Calculated properties

Calculations on Hf2Ti2C3 (space group C2/m) with Eliashberg theory (on r2SCAN's linear response, with PBEsol's spin-orbit correction) yield a γ (r2SCAN, with SOC correction if any) of 7.07 mJ/(mol K²), an anisotropic Eliashberg Tc (r2SCAN, with any spin-orbit correction) of 0.0 K, an electron-phonon coupling constant λ of 0.26, a r2SCAN superconducting transition temperature from isotropic Eliashberg theory including any spin-orbit correction of 0.0 K, a λep⟨(ħω)²⟩ in r²SCAN, including any correction for spin–orbit coupling of 635 meV² and an ω_log of 36.3 meV. With Eliashberg theory (on r2SCAN's linear response, with PBEsol's spin-orbit correction), we obtain for Ag4Au3 (space group Immm) a γ (r2SCAN, with SOC correction if any) of 5.18 mJ/(mol K²), an anisotropic Eliashberg Tc (r2SCAN, with any spin-orbit correction) of 0.0 K, an electron-phonon coupling constant λ of 0.18, a r2SCAN superconducting transition temperature from isotropic Eliashberg theory including any spin-orbit correction of 0.0 K, a λep⟨(ħω)²⟩ in r²SCAN, including any correction for spin–orbit coupling of 24 meV² and an ω_log of 9.9 meV. Calculations on Ba1 Li4 Pd2 (space group P4₂/mnm) with r2SCAN with the coupling to phonons yield a γ (r2SCAN, with SOC correction if any) of 6.91 mJ/(mol K²). With r2SCAN with the coupling to phonons, we obtain for Ca1 In1 Rh1 (space group Pnma) a γ (r2SCAN, with SOC correction if any) of 4.88 mJ/(mol K²).